Calculated properties

wurtzite gallium mononitride, N-site Ge, charge 0, spin 1/2, about C1 symmetry, nucleus: N with 4 Ga at 1.93 to 1.97 Å, 3.27 Å from the atom with the most spin / PBEsol on HSE06 geometries / isotropic ¹⁴N hyperfine coupling a 10.1 MHz / axial ¹⁴N hyperfine coupling b (A∥ = a + 2b) 3.56 MHz / quadrupole coupling eQVzz/h of ¹⁴N 0.36 MHz / net spin on the atom (in its Voronoi cell) 0.071 electrons
wurtzite AlN (space group P63mc), As on Al's site, charge +1, spin 1/2, about Cs symmetry, nucleus: N with 1 As at 1.92 Å and 3 Al at 1.93 to 1.95 Å, 3.19 Å from the atom with the most spin / HSE (remark: this charge is never the stable one) / isotropic ¹⁴N hyperfine coupling a 30.9 MHz / axial ¹⁴N hyperfine coupling b (A∥ = a + 2b) 4.19 MHz / quadrupole coupling eQVzz/h of ¹⁴N 2.63 MHz / field-gradient asymmetry η 0.05 / net spin on the atom (in its Voronoi cell) 0.080 electrons / net s spin on the atom (in its PAW sphere) 0.010 electrons
beta-trisilicon tetranitride, N-site As, charge +1, spin 1/2, on the N site with 3 Si at a mean 1.73 Å, about C3h symmetry, nucleus: N with 3 Si at 1.77 Å, 2.79 Å from the atom with the most spin, mean of 2 alike / DD-PBE0 on HSE06 geometries (remark: this charge is never the stable one) / isotropic ¹⁴N hyperfine coupling a 19.3 MHz / axial ¹⁴N hyperfine coupling b (A∥ = a + 2b) 6.05 MHz / quadrupole coupling eQVzz/h of ¹⁴N -1.84 MHz / net spin on the atom (in its Voronoi cell) 0.118 electrons
4H-carborundum, complex formed by C-site O and C-site N, 4H polytype, charge 0, spin 1/2, on the hexagonal site of C and the quasi-cubic site of C, about Cs symmetry, nucleus: N with 3 Si at 1.78 to 1.79 Å, part of the defect, 2.73 Å from the atom with the most spin / DD-PBE0 on HSE06 geometries (remark: this charge is never the stable one) / isotropic ¹⁴N hyperfine coupling a 33.7 MHz / axial ¹⁴N hyperfine coupling b (A∥ = a + 2b) 2.69 MHz / quadrupole coupling eQVzz/h of ¹⁴N -2.05 MHz / net spin on the atom (in its Voronoi cell) 0.076 electrons